Calculated properties

At the rev-vdW-DF2 level, Al(C2H5)3 on the Al/Ni-terminated (110) surface of NiAl at an initial Cl coverage of 6.4 atoms nm⁻² (in-plane cell area 0.94 nm²) (remark: the layer rearranges into a higher form than its reference, and a lower one may exist; it may split as it lands; the search may have missed a lower arrangement of the layer) shows a net Bader charge on the adsorbate of 0.09 e, a work function change on adsorption of 0.11 eV and a highest harmonic wavenumber of the adsorbate of 2996 cm-1.